First-principles data

[rev-vdW-DF2] Ti4Al(100) surface [Imma], 6.6-Å-thick slab (remark: doubtful: it includes the strain energy of another functional's geometry): surface energy = 2.1 J/m2
[HISS] Pt5PdCu4 [P4/mmm], (110) surface, 7.7 Å film (remark: doubtful: it includes the strain energy of another functional's geometry): surface energy = 1.8 J/m2
[vdW-DF] IrCoCuAl(110) surface [F-43m], 6.2-Å-thick slab (remark: doubtful: it includes the strain energy of another functional's geometry): surface energy = 1.9 J/m2
[PET-OMat-S (machine-learned potential)] Pb4SnS4Se(010) surface [Cm], 6.3-Å-thick slab: surface energy = 0.4 J/m2
[HISS] Co2SnGe [P21/c], (001) surface, 8.1 Å film (remark: doubtful: it includes the strain energy of another functional's geometry): surface energy = 2.1 J/m2
[SevenNet-l3i5 (machine-learned potential)] Nb2MoCo [Fm-3m], (110) surface, 8.8 Å film: surface energy = 1.6 J/m2
[BEEF-vdW] Hf3Rh2CuGaAl2(010) surface [Amm2], 18.5-Å-thick slab (remark: doubtful: it includes the strain energy of another functional's geometry): surface energy = 2.2 J/m2
[rev-vdW-DF2] TlCdSbBr6 [P312], (11-20) surface, 10.7 Å film (remark: doubtful: it includes the strain energy of another functional's geometry): surface energy = 0.2 J/m2
[optB88-vdW] BaAgI3 [C2/m], (001) surface, 5.1 Å film (remark: doubtful: it includes the strain energy of another functional's geometry): surface energy = 0.2 J/m2
[HSE06] BaRh2Zn(11-20) surface [R3m], 6.6-Å-thick slab (remark: doubtful: it includes the strain energy of another functional's geometry): surface energy = 1.1 J/m2
[PBEsol] Zr4NiS8 [C2/m], (100) surface, 4.2 Å film: surface energy = 1.2 J/m2
[PBEsol+D3] Sr4PbSe5(100) surface [I4/m], 9.8-Å-thick slab (remark: doubtful: it includes the strain energy of another functional's geometry): surface energy = 0.7 J/m2
[r2SCAN+rVV10] CsNa2H2F(010) surface [Immm], 6.9-Å-thick slab: surface energy = 0.3 J/m2
[PET-OMat-S (machine-learned potential)] TiTaMo2 [P4mm], (110) surface, 11.1 Å film: surface energy = 2.3 J/m2
[MACE-MPA-0 (machine-learned potential)] RhCo4(10-11) surface [R-3m], 8.8-Å-thick slab: surface energy = 2.3 J/m2
[r2SCAN+SOC] MgLa2N2(101) surface [I4/mmm], 10.8-Å-thick slab (remark: doubtful: it includes the strain energy of another functional's geometry): surface energy = 1.1 J/m2
[PET-OMat-S (machine-learned potential)] YScPt2(110) surface [Fm-3m], 7.1-Å-thick slab: surface energy = 1.0 J/m2
[MEAM (force field)] PdNi7 [R-3m], (11-20) surface, 6.3 Å film: surface energy = 1.9 J/m2
[HISS+SOC] BaSrF2 [R-3m], (11-20) surface, 11.0 Å film (remark: doubtful: it includes the strain energy of another functional's geometry): surface energy = 0.4 J/m2
[LDA] CaHgO2(11-20) surface [P63/mmc], 5.3-Å-thick slab (remark: doubtful: it includes the strain energy of another functional's geometry): surface energy = 0.8 J/m2
[r2SCAN] KHS(11-20) surface [R3m], 12.3-Å-thick slab: surface energy = 0.2 J/m2
[optPBE-vdW] La3Y2Au3(001) surface [Immm], 10.9-Å-thick slab (remark: doubtful: it includes the strain energy of another functional's geometry): surface energy = 1.3 J/m2
[rMS-RPBEl] Pt7Cu4(010) surface [P-1], 4.6-Å-thick slab (remark: doubtful: it includes the strain energy of another functional's geometry): surface energy = 2.0 J/m2
[AM05] Ti3Nb2Al2(0001) surface [R-3m], 13.3-Å-thick slab (remark: doubtful: it includes the strain energy of another functional's geometry): surface energy = 2.7 J/m2
[r2SCAN+rVV10] NaBa2RuO6 [Fm-3m], (110) surface, 5.8 Å film (remark: doubtful: it includes the strain energy of another functional's geometry): surface energy = 0.8 J/m2
[LDA+U] Cu2O3(010) surface [Fdd2], 14.9-Å-thick slab (remark: doubtful: it includes the strain energy of another functional's geometry): surface energy = 1.7 J/m2
[HSE06] CaCoPdGe2 [I-4m2], (100) surface, 6.1 Å film (remark: doubtful: it includes the strain energy of another functional's geometry): surface energy = 1.2 J/m2
[HSEsol] CaCu2As2(100) surface [P4/nmm], 6.2-Å-thick slab (remark: doubtful: it includes the strain energy of another functional's geometry): surface energy = 0.9 J/m2
[PBEsol] TiAs(001) surface [P213], 12.5-Å-thick slab: surface energy = 1.4 J/m2
[LDA] IrRhZn4Si2(11-20) surface [P-6m2], 8.1-Å-thick slab (remark: doubtful: it includes the strain energy of another functional's geometry): surface energy = 1.9 J/m2
[MACE-MPA-0 (machine-learned potential)] Ba2VS4(100) surface [I4/mmm], 11.5-Å-thick slab: surface energy = 0.4 J/m2
[r2SCAN] Mg5Cu(10-10) surface [P-62m], 13.8-Å-thick slab: surface energy = 0.9 J/m2